DFT results

1. Hf₂PtNiSi₂ (P2₁/m, #11): DFT (PBE) calculated energy band gap 0.00 eV